rev-vdW-DF2 gives NbWMo2S8 (P3m1) (+0.75% [1-100] uniaxial strain) (remark: doubtful) a density of states N(E) averaged over approximately E_F ± 0.4 eV of 0.186 states/eV per atom.
PBE predicts that RuCo4Si10 (C2/m) (+1.5% [010] uniaxial strain) has a density of states N(E) averaged over approximately E_F ± 0.4 eV of 0.344 states/eV per atom, an E_strained − E_unstrained of 1.648 meV/atom and an axial stress under uniaxial loading (tensile positive) of 2.704 GPa.
PBEsol predicts that GeBiGa3Te7 (P3m1) ((0001) in-plane biaxial strain of +1.5%) (remark: doubtful: the average over energy may be far from the value at the Fermi level itself, and can even change the other way) has a density of states N(E) averaged over approximately E_F ± 0.4 eV of 0.348 states/eV per atom.
PBEsol predicts that Nb4Ni3P8 (P-4m2) has a density of states N(E) averaged over approximately E_F ± 0.4 eV of 0.417 states/eV per atom.
LDA gives Fe2CoNi3B6 (Amm2) a density of states N(E) averaged over approximately E_F ± 0.4 eV of 0.526 states/eV per atom, a degree of spin polarisation around E_F of -11.32 % and a maximum atom-resolved spin moment of 0.749 μ_B.
r2SCAN predicts that B6N5Sb (Cm) has a density of states N(E) averaged over approximately E_F ± 0.4 eV of 0.142 states/eV per atom.
PBE predicts that C14 ScFe2 (P6_3/mmc) ((10-10) in-plane biaxial strain of -3%) has a density of states N(E) averaged over approximately E_F ± 0.4 eV of 0.929 states/eV per atom, a degree of spin polarisation around E_F of 3.76 % and a maximum atom-resolved spin moment of 1.460 μ_B.
LDA predicts that In2Al4N5Sb (P3m1) (ε_biax = +2% in the (0001) plane, all other strains zero) has a density of states N(E) averaged over approximately E_F ± 0.4 eV of 0.124 states/eV per atom, an E_strained − E_unstrained of 11.49 meV/atom and an average in-plane stress (tensile positive) of 6.253 GPa.
r2SCAN gives NbTaTi6Si8 (Pmm2) a density of states N(E) averaged over approximately E_F ± 0.4 eV of 0.545 states/eV per atom.
PBEsol predicts that MoNbTi2O8 (C2/m) (at 8 GPa) has a density of states N(E) averaged over approximately E_F ± 0.4 eV of 0.443 states/eV per atom, a degree of spin polarisation around E_F of 16.34 % and a maximum atom-resolved spin moment of 0.502 μ_B.
PBE predicts that PdNi3 (R-3m) (spin-restricted) (remark: doubtful) has a density of states N(E) averaged over approximately E_F ± 0.4 eV of 2.096 states/eV per atom.
revTPSS predicts that sigma-Ta2Al (at 10 GPa) has a density of states N(E) averaged over approximately E_F ± 0.4 eV of 0.600 states/eV per atom.